{"formula": "CaCu5-type YCu5", "sg": "P6/mmm", "case": "r2SCAN structure", "xc": "r²SCAN + Boltzmann transport with a constant mean free path", "remark": "this method missed its lab check; so anisotropic that a polycrystal's value can lie far from the mean", "ordinary low-field Hall coefficient R_H for B ∥ a at 295 K (negative for electrons) [×10⁻¹⁰ m³/C]": -0.607, "initial slope dρ_H/dB of the ordinary Hall resistivity at 295 K for B ∥ c (negative if electron-like) [×10⁻¹⁰ m³/C]": -3.24, "ordinary Hall effect (OHE) coefficient averaged over orientations at 295 K (weak field, negative for electrons) [×10⁻¹⁰ m³/C]": -1.49}
{"formula": "reaction In(CH3)3(g) + SiH4(g) → In(SiH3)(CH3)2(g) + CH4(g)", "xc": "ωB97X-D3(BJ)", "ΔS‡(298 K, 1 bar) relative to separated reactants on the singlet surface [J/(mol K)]": -135.0, "ZPE correction to the singlet barrier height measured from the isolated reactants [kJ mol⁻¹]": 0.4}
{"formula": "the reaction RuO4* → RuO3* + O* on Ru(0001) precovered with 5.9 NH per nm²", "case": "1.02 nm² cell", "xc": "optB88-vdW//rev-vdW-DF2", "remark": "the same calculation in rev-vdW-DF2 missed its lab check on clean surfaces' barriers; the clean surface's value is doubtful", "transition-state energy relative to that on the clean surface, both referenced to the gas phase [eV]": 0.56}
{"formula": "EtOH adsorbed on diamond(100)-(2×1), with one H on each dimer atom", "case": "coverage 0.99 per nm², intact", "xc": "r²SCAN+rVV10", "shortest adsorbate-surface O(ads)···H(surf) contact (non-bonded) [Å]": 2.49}
{"formula": "α-cristobalite SiO2(101) with 4.9 Q3 silanols (single Si-OH) per nm²", "case": "reaction O-MoCl3(OH)* + H2O → O-MoCl2(OH)2* + HCl (co-reactant's ligand exchange; following O-H* + MoCl5 → O-MoCl4* + HCl and then O-MoCl4* + H2O → O-MoCl3(OH)* + HCl; the grafted Mo is bonded to one O of the surface), A = 1.63 nm² per surface cell", "xc": "HSE06-D3(BJ)//r²SCAN+rVV10 with a ωB97M-V cluster correction", "remark": "r2SCAN+rVV10 missed its lab check on barriers", "ΔE‡ (from the adsorbed state) [eV]": 1.02, "ΔE‡ measured from the infinitely separated reactants [eV]": -0.04, "reverse barrier from the adsorbed products [eV]": 0.26, "overall reaction barrier, maximum energy rise from any state to a subsequent state, including product desorption [eV]": 1.26}
{"formula": "bcc Mo symmetric tilt Σ9 (114)/[1-10] GB with Cl solute", "case": "lowest-energy site, one solute atom per 0.84 nm²", "xc": "r²SCAN", "nearest Mo neighbor distance of the Cl solute [Å]": 2.34, "q_Bader of the Cl solute [e]": -0.90, "Voronoi polyhedral volume of the Cl solute atom [Å³]": 14.6}
{"formula": "4H-SiC(0001), with one OH on each top Si atom", "case": "ordered monolayer of the silanetriol C8H20O3Si (O-H* + R-Si(OH)3 → O-Si(OH)2R* + H2O, R = octyl)", "xc": "BEEF-vdW on rev-vdW-DF2 geometries", "remark": "this kind of calculation missed its lab check; on the hexagonally stacked one of this polytype's two terraces; the silanes aren't cross-linked", "surface coverage that minimizes the energy per molecule (out of 3.49, 4.07 and 4.88) [molecules/nm²]": 3.49}
{"formula": "clean TiN(100)", "case": "reaction [C2H5O]* + Ru(EtCp)2 → EtCp* + [C2H5O]Ru(EtCp) (Ru(EtCp)2 = bis(ethylcyclopentadienyl)ruthenium) at a full inhibitor layer of ethanol (bound by EtOH → C2H5O* + ½ H2; 6.7 per nm²), at a gas pressure of 10 Pa, in a 1.78 nm² simulation cell", "xc": "transition-state theory on optB88-vdW//r²SCAN+rVV10", "remark": "not checked against measurements; from a constrained structure, not a true saddle; with estimated vibrations", "decadic logarithm of the rate coefficient in s⁻¹ for reaction out of the adsorbed state at 250 °C": -70.5}
{"formula": "reaction of adsorbed AlI with adsorbed H to form adsorbed Al and adsorbed HI on Al-terminated Al3Ti(110)", "xc": "RPBE//rev-vdW-DF2", "remark": "this method puts whole depositions too far uphill", "energy of reaction with all species adsorbed separately [eV]": 1.48}
{"formula": "zinc-blende Si0.5Ge0.5", "case": "diffusion of interstitial bromine, an ordered alloy, path: the lowest for long-range travel, charge +1", "xc": "HSE06", "remark": "an unconfirmed saddle; not checked against measurements", "diffusion barrier [eV]": 1.77}
{"formula": "m-HfO2", "case": "Co_Hf, charge -2, spin 3/2, about C1 symmetry, nucleus: O with 2 Hf at 1.97 to 2.06 Å and 1 Co at 2.06 Å, 2.06 Å from the atom with the most spin", "xc": "HSE06", "oxygen-17 hyperfine interaction tensor eigenvalue closest to zero [MHz]": -9.88, "oxygen-17 hyperfine interaction tensor eigenvalue with the middle absolute value [MHz]": -11.2, "¹⁷O HFC principal value A_ii (greatest in magnitude) [MHz]": -17.7, "core-polarisation term of the isotropic ¹⁷O HFCC [MHz]": 1.58}
{"formula": "ZrF2(OH) + F⁺ dissociation channel of isolated ZrF3(OH)⁺", "xc": "ωB97M-V//ωB97X-D3(BJ)", "remark": "not checked against measurements", "fragmentation energy at 0 K [eV]": 12.36}
{"formula": "Si-N bond-breaking reaction in wet etching of silicon nitride by aqueous HF plus H3O⁺ (cluster model Si(NH2)2(OH)-N(SiH3)2)", "case": "associative mechanism, 3 additional explicit waters, preformed etchant complex at 1 mol/L", "xc": "ωB97M-V/SMD//B3LYP-D4", "remark": "this method missed its lab check", "free energy of adduct intermediate IM3 with respect to the isolated reactants at 25 °C [kJ mol⁻¹]": -102.1, "relative Gibbs energy of intermediate 4 (adduct, 25 °C, separated reactants taken as zero) [kJ mol⁻¹]": -89.5, "Gibbs energy at 25 °C of transition state 5 (2 hydrogen transfers) with respect to the infinitely separated reactants [kJ mol⁻¹]": -58.5, "free-energy difference at 25 °C (fifth intermediate, an adduct, minus separated reactants) [kJ mol⁻¹]": -105.6, "ΔG(TS6, Si–N cleavage) vs. separated reactants at 25 °C [kJ mol⁻¹]": -88.8, "product-complex free energy at 25 °C, referenced to the free reactants [kJ mol⁻¹]": -142.3}
{"formula": "Si", "sg": "Fd-3m, no. 227", "case": "Ag interstitial at the (111) coherent twin boundary, charge state +1, relative to its most stable bulk site", "xc": "r²SCAN (VASP)", "remark": "not checked against measurements", "site energy at 0.0 Å from the fault center with 6 Si neighbors [eV]": -0.217, "site energy at 2.8 Å from the fault center with 4 Si neighbors [eV]": -0.018, "site energy at 3.5 Å from the fault center with 4 Si neighbors [eV]": -0.018}
{"formula": "amorphous In-Zn mixed oxide with a molar In-to-Zn ratio of 1:5", "case": "In atom (neighbours O at 2.07, 2.07, 2.09, 2.12 and 2.50 Å; nearest metal Zn at 3.13 Å; 3.57 Å from the defect) at interstitial H (charge 0; as H on metal; nearest metals Zn at 1.7 Å, Zn at 1.7 Å, Zn at 2.6 Å, Zn at 2.8 Å and Zn at 2.9 Å)", "xc": "HSE06 on r²SCAN geometries", "remark": "a learned potential made the glass; this form is never the stable one in HSE06", "integrated s spin density within the atom's PAW sphere [electrons]": -0.001, "on-site p spin magnetisation within the PAW radius [electrons]": -0.001, "d contribution to the atomic spin moment inside the PAW sphere [electrons]": 0.001}
{"formula": "the reaction H2O* → OH* + H* on Si-terminated C49-TiSi2(021) (axes a < c < b)", "xc": "harmonic transition-state theory on rev-vdW-DF2", "remark": "this method missed its lab check on barriers; the surface itself rearranges", "log10(k_1/s⁻¹), forward step, T = 200 °C": 11.3, "log10(k_1/s⁻¹), forward step, T = 300 °C": 11.3, "log10(k_1/s⁻¹), forward step, T = 400 °C": 11.4, "log10 of the reverse rate constant in s⁻¹ at 300 °C, per site at unit coverages": -0.2, "log10 of the reactive sticking coefficient at 300 °C": -0.9}
{"formula": "a regular Si-O bond near the interface of SiO2 on Si0.5Ge0.5(001) strained to Si", "case": "0.6 Å into the Si0.5Ge0.5 from interface 1, total charge 0, reaction: Si-O + H2 → Si-H + H-O", "xc": "HISS", "remark": "one path at one site in one model; the reactants have a lower arrangement; not checked against measurements", "energy of the initial state with respect to the neutral site plus free H2 [eV]": 0.28}
{"formula": "gas-phase dissociative ionization e⁻ + AsH2(iPr) → AsH2 + iPr⁺ + 2 e⁻", "xc": "CCSD(T)//ωB97X-D3(BJ)", "remark": "not checked against measurements", "thermochemical onset at 0 K [eV]": 9.87}
{"formula": "gaseous aniline", "case": "C atom (bonded to H and 2 C; C-C 1.39 to 1.40 Å; one of 2 alike), gas phase, single molecule", "xc": "HSE06 ΔSCF on r²SCAN+rVV10 geometries", "C 1s binding energy (referenced to the vacuum level, calibrated to one measured line) [eV]": 289.91, "carbon 1s core-electron binding energy shift (ΔCEBE) from C bonded to 4 H in gaseous CH4 [eV]": -0.93}
{"formula": "AlAs", "case": "Si_As, charge state -1, free-carrier scattering neglected, defect concentration 1 × 10²⁰ cm⁻³", "xc": "r²SCAN + T-matrix and Boltzmann transport", "remark": "this method missed its lab check on dopants that give free carriers; the defect's scattering is probably a little low", "drop in κ_lat at T = 300 K [%]": 36, "increase in thermal resistivity at 300 K [m K/kW]": 5.5}
{"formula": "an extra Al atom in hydrogenated amorphous silicon nitride (SiN:H) with 20% H", "case": "charge 0, mean over cells' lowest sites", "xc": "PBEsol on r²SCAN geometries", "remark": "not checked against measurements; the glass is a bond-switching model; an electronic state is unsure; charge or spin leaves the guest in some cells; the guest binds to a flaw of the glass in some cells", "incorporation energy with respect to bulk Al [eV]": 0.39, "solution energy (atomic Al reference) [eV]": -3.42}
{"formula": "the reaction Ru(Me-amd)* → Ru* + Me-amd* on Al-terminated RuAl(100)", "case": "Me-amd: N,N'-dimethylacetamidinate", "xc": "RPBE//rev-vdW-DF2", "remark": "this method puts whole depositions too far uphill", "energy of reaction with all species adsorbed separately [eV]": -1.17}
{"formula": "amorphous In-Zn mixed oxide with a molar In-to-Zn ratio of 1:2", "case": "Zn atom (bonded to 5 O; 3.73 Å from the defect) at interstitial H (charge -1; as H on metal; nearest metals Zn at 1.5 Å, In at 2.2 Å, Zn at 2.5 Å, In at 2.6 Å and Zn at 2.8 Å)", "xc": "LAK on r²SCAN geometries", "remark": "such values missed their lab check; a learned potential made the glass; usually not the lowest form at this charge; includes a lasting rearrangement of the glass", "zinc-67 quadrupolar coupling C_Q [MHz]": 15.1}
{"formula": "ordered Hf0.5Zr0.5O2", "sg": "Pc, no. 7", "case": "V_Hf, polar orthorhombic phase, Hf and Zr in alternate (001) planes, charge -1, spin 1/2, about C1 symmetry, nucleus: O with 1 O at 1.32 Å and 1 Zr at 2.42 Å, part of the defect and with the most spin", "xc": "DD-PBE0 on HSE06 geometries", "remark": "the state is in doubt", "isotropic ¹⁷O HFCC [MHz]": -48.3, "oxygen-17 anisotropic hyperfine constant b, defined by A∥ = a + 2b [MHz]": -103, "e²qQ/h for ¹⁷O [MHz]": 16.8, "N↑ − N↓ in the atom's Voronoi cell [electrons]": 0.604}